Computed values

amorphous InGaZnO$_{4}$, O atom (bonded to 2 In, 1 Ga and 1 Zn; 3.89 Å from the defect) at interstitial H (charge -1; as a hydroxyl; nearest metals Ga at 2.5 Å, Zn at 2.7 Å, In at 3.0 Å, In at 3.2 Å and Zn at 3.6 Å) by r2SCAN meta-GGA (remark: not checked against measurements; a learned potential made the glass; metals trap two of the electrons, and in HSE06 such forms are almost never as stable as charge +1; includes a lasting rearrangement of the glass; without the cell's charged background, about 0.2 eV higher per unit of positive charge; with the core hole its sign may differ) => initial-state ΔBE(O 1s) vs. the O mean in the defect-free film 0.13 eV, ΔE$_{B}$(O 1s, initial state) with respect to the same site in the defect-free cell -0.16 eV
amorphous mixed oxide of indium, gallium and zinc in the atomic proportions 3:1:2, O atom (bonded to 2 In and 2 Zn; 3.76 Å from the defect) at interstitial H (charge +1; as a hydroxyl; nearest metals In at 2.6 Å, In at 2.7 Å, Ga at 2.9 Å, In at 3.0 Å and Ga at 3.1 Å) by r2SCAN meta-GGA (remark: not checked against measurements; a learned potential made the glass; without the cell's charged background, about 0.2 eV higher per unit of positive charge; with the core hole its sign may differ) => initial-state ΔBE(O 1s) vs. the O mean in the defect-free film 0.66 eV, ΔE$_{B}$(O 1s, initial state) with respect to the same site in the defect-free cell 0.08 eV
amorphous mixed oxide of indium, gallium and zinc in the atomic proportions 2:1:1, O atom (neighbours Zn at 1.99 Å (which has 4 O), Ga at 2.03 Å (5 O), In at 2.13 Å (5 O), In at 2.15 Å (5 O)), no defects, quench #1 by r2SCAN meta-GGA (remark: not checked against measurements; a learned potential made the glass) => initial-state ΔBE(O 1s) vs. the O mean in the defect-free film 0.39 eV
amorphous mixed oxide of indium, gallium and zinc in the atomic proportions 4:1:1, O atom (bonded to 3 In and 1 Ga; 2.70 Å from the defect) at an O vacancy (charge +2; the missing O was bonded to 3 In and 1 Ga; nearest metals In at 2.2 Å, In at 2.4 Å, Ga at 2.6 Å, In at 2.8 Å and In at 3.8 Å) by r2SCAN meta-GGA (remark: not checked against measurements; a learned potential made the glass; without the cell's charged background, about 0.2 eV higher per unit of positive charge; with the core hole its sign may differ) => initial-state ΔBE(O 1s) vs. the O mean in the defect-free film 0.57 eV, ΔE$_{B}$(O 1s, initial state) with respect to the same site in the defect-free cell 0.18 eV
amorphous In-Zn oxide (In:Zn = 1:5), O atom (bonded to 3 In and 1 Zn; 2.95 Å from the defect) at interstitial H (charge -1; as a hydroxyl; nearest metals Zn at 2.4 Å, Zn at 2.5 Å, Zn at 2.5 Å, Zn at 2.5 Å and Zn at 2.6 Å) by r2SCAN meta-GGA (remark: not checked against measurements; a learned potential made the glass; it may ionize in a larger cell; metals trap two of the electrons, and in HSE06 such forms are almost never as stable as charge +1; without the cell's charged background, about 0.2 eV higher per unit of positive charge; with the core hole its sign may differ) => initial-state ΔBE(O 1s) vs. the O mean in the defect-free film 0.09 eV, ΔE$_{B}$(O 1s, initial state) with respect to the same site in the defect-free cell 0.20 eV
amorphous mixed oxide of indium, gallium and zinc in the atomic proportions 4:2:3, O atom (bonded to 2 In, 1 Ga and 1 Zn; to 2 In and 1 Ga without the defect; 3.61 Å from the defect) at interstitial H (charge -1; as a hydroxyl; nearest metals In at 2.3 Å, In at 2.5 Å, Zn at 2.5 Å, In at 2.6 Å and In at 2.8 Å) by r2SCAN meta-GGA (remark: not checked against measurements; a learned potential made the glass; metals trap two of the electrons, and in HSE06 such forms are almost never as stable as charge +1; without the cell's charged background, about 0.2 eV higher per unit of positive charge; with the core hole its sign may differ) => initial-state ΔBE(O 1s) vs. the O mean in the defect-free film -0.13 eV, ΔE$_{B}$(O 1s, initial state) with respect to the same site in the defect-free cell -0.04 eV
amorphous In-Ga oxide (In:Ga = 1:2), O atom (bonded to 2 In and 1 Ga; 1.64 Å from the defect) at an O vacancy (charge +2; the missing O was bonded to 1 In and 2 Ga; nearest metals Ga at 1.7 Å, Ga at 1.9 Å, In at 2.2 Å, In at 3.2 Å and Ga at 3.5 Å) by r2SCAN meta-GGA (remark: not checked against measurements; a learned potential made the glass; without the cell's charged background, about 0.2 eV higher per unit of positive charge; with the core hole its sign may differ) => initial-state ΔBE(O 1s) vs. the O mean in the defect-free film -0.36 eV, ΔE$_{B}$(O 1s, initial state) with respect to the same site in the defect-free cell 0.24 eV
amorphous mixed oxide of indium, gallium and zinc in the atomic proportions 2:1:2, O atom (bonded to 1 In and 3 Zn; 3.96 Å from the defect) at interstitial H (charge +1; as a hydroxyl; nearest metals Zn at 2.4 Å, In at 2.5 Å, Ga at 2.5 Å, Ga at 2.5 Å and Zn at 2.6 Å) by r2SCAN meta-GGA (remark: not checked against measurements; a learned potential made the glass; without the cell's charged background, about 0.2 eV higher per unit of positive charge; with the core hole its sign may differ) => initial-state ΔBE(O 1s) vs. the O mean in the defect-free film -0.16 eV, ΔE$_{B}$(O 1s, initial state) with respect to the same site in the defect-free cell 0.13 eV
amorphous mixed oxide of indium, gallium and zinc in the atomic proportions 1:3:2, O atom (neighbours Ga at 1.82 Å (which has 4 O), Zn at 1.96 Å (5 O), Ga at 2.01 Å (5 O), Zn at 2.28 Å (4 O); 3.37 Å from the defect) at interstitial H (charge -1; as H on metal; nearest metals In at 1.8 Å, Zn at 2.2 Å, Zn at 2.9 Å, Zn at 2.9 Å and Ga at 3.1 Å) by r2SCAN meta-GGA (remark: not checked against measurements; a learned potential made the glass; usually not the lowest form at this charge; includes a lasting rearrangement of the glass; without the cell's charged background, about 0.2 eV higher per unit of positive charge; with the core hole its sign may differ) => initial-state ΔBE(O 1s) vs. the O mean in the defect-free film 0.33 eV, ΔE$_{B}$(O 1s, initial state) with respect to the same site in the defect-free cell -0.83 eV
amorphous mixed oxide of indium, gallium and zinc in the atomic proportions 1:1:2, O atom (bonded to 2 In, 1 Ga and 1 Zn; 2.91 Å from the defect) at an O vacancy (charge +2; the missing O was bonded to 1 Ga and 2 Zn; nearest metals Zn at 1.9 Å, Zn at 2.1 Å, Ga at 2.6 Å, Ga at 3.1 Å and Zn at 3.2 Å) by r2SCAN meta-GGA (remark: not checked against measurements; a learned potential made the glass; without the cell's charged background, about 0.2 eV higher per unit of positive charge; with the core hole its sign may differ) => initial-state ΔBE(O 1s) vs. the O mean in the defect-free film 0.33 eV, ΔE$_{B}$(O 1s, initial state) with respect to the same site in the defect-free cell 0.33 eV
amorphous In-Ga-Zn oxide (In:Ga:Zn = 2:1:3), O atom (bonded to 2 In and 2 Zn; 3.54 Å from the defect) at interstitial H (charge +1; as a hydroxyl; nearest metals Zn at 2.4 Å, Zn at 2.4 Å, In at 2.7 Å, In at 2.8 Å and In at 2.8 Å) by r2SCAN meta-GGA (remark: not checked against measurements; a learned potential made the glass; without the cell's charged background, about 0.2 eV higher per unit of positive charge; with the core hole its sign may differ) => initial-state ΔBE(O 1s) vs. the O mean in the defect-free film -0.02 eV, ΔE$_{B}$(O 1s, initial state) with respect to the same site in the defect-free cell 0.03 eV